Computed values

r2SCAN+rVV10 run on rhombohedral Li2CoScO4 (No. 166) finished: volume = 8.9 Å³/atom